Task: estimate the r2SCAN+rVV10 result for interstitial O (O$_\text{i}$) in Sc$_{5}$SbTe$_{5}$ [No. 12].
Answer: binding energy of one added O atom 3.49 eV, volume that one added O atom takes up 8.9 Å³ and change of the cell's net moment with one O atom added 0.00 μB

Task: estimate the PBEsol result for interstitial O in V3B2 [P4/mbm].
Answer: binding energy of one added O atom 1.80 eV, volume that one added O atom takes up 6.6 Å³ and change of the cell's net moment with one O atom added 0.00 μB

Task: estimate the r2SCAN result for a native O interstitial (O$_\text{i}$) in Ga$_{6}$Ba$_{5}$O$_{14}$ [No. 36] (remark: for that concentration alone).
Answer: binding energy of one added O atom -0.42 eV

Q: What does r2SCAN give for interstitial O (O$_\text{i}$) in Th$_{5}$Pr$_{3}$As$_{8}$ [No. 166] (remark: sensitive to the k-mesh)?
A: The binding energy of one added O atom is 4.06 eV.

Q: What does r2SCAN give for interstitial O (O$_\text{i}$) in HfSc$_{3}$N$_{4}$ [No. 65]?
A: The binding energy of one added O atom is 0.13 eV, the volume that one added O atom takes up is 13.3 Å³ and the change of the cell's net moment with one O atom added is 0.00 μB.

Task: estimate the r2SCAN result for interstitial O in Co3Ni2 [R-3m].
Answer: binding energy of one added O atom 0.14 eV, volume that one added O atom takes up 10.0 Å³ and change of the cell's net moment with one O atom added 0.75 μB

Q: What does r2SCAN give for interstitial O (O$_\text{i}$) in Ti$_{6}$ZnN$_{4}$ [No. 63]?
A: The binding energy of one added O atom is 3.29 eV, the volume that one added O atom takes up is 7.9 Å³ and the change of the cell's net moment with one O atom added is 0.00 μB.

Q: What does r2SCAN give for interstitial O (O$_\text{i}$) in PtFe$_{8}$ [No. 139]?
A: The binding energy of one added O atom is 1.37 eV, the volume that one added O atom takes up is 9.8 Å³ and the change of the cell's net moment with one O atom added is 1.13 μB.

Q: What does r2SCAN give for interstitial O in Hf6CoGa2 [P-62m]?
A: The binding energy of one added O atom is 4.95 eV and the volume that one added O atom takes up is 7.2 Å³.

Q: What does r2SCAN give for interstitial O in TiNb3Sn2C2 [P3m1]?
A: The binding energy of one added O atom is 2.25 eV, the volume that one added O atom takes up is 12.2 Å³ and the change of the cell's net moment with one O atom added is 0.00 μB.

Task: estimate the r2SCAN result for interstitial O (O$_\text{i}$) in FeScB$_{4}$ [No. 55] (remark: with the framework broken).
Answer: binding energy of one added O atom 0.60 eV

Q: What does r2SCAN give for interstitial O (O$_\text{i}$) in Zr$_{8}$ZnN$_{4}$ [No. 87]?
A: The binding energy of one added O atom is 4.85 eV, the volume that one added O atom takes up is 0.8 Å³ and the change of the cell's net moment with one O atom added is 0.00 μB.

Q: What does r2SCAN+U give for a native O interstitial (O$_\text{i}$) in bunsenite (nickel oxide)?
A: The binding energy of one added O atom is -1.94 eV, the volume that one added O atom takes up is 11.5 Å³, the change of the cell's net moment with one O atom added is 0.00 μB and the size of the change of volume on adding one O atom is 11.49 Å³.

Task: estimate the r2SCAN result for interstitial O in Hf2B3 [Cmcm].
Answer: binding energy of one added O atom 3.03 eV, volume that one added O atom takes up 9.5 Å³ and change of the cell's net moment with one O atom added 0.00 μB

Task: estimate the r2SCAN result for interstitial O (O$_\text{i}$) in dinickel nitride (Ni$_{2}$N) [No. 123].
Answer: binding energy of one added O atom 0.17 eV, volume that one added O atom takes up 4.3 Å³ and change of the cell's net moment with one O atom added 0.00 μB

Q: What does PBEsol give for interstitial O (O$_\text{i}$) in Ni$_{5}$LaGe$_{3}$ [No. 63]?
A: The binding energy of one added O atom is 2.15 eV, the volume that one added O atom takes up is 8.6 Å³ and the change of the cell's net moment with one O atom added is 0.00 μB.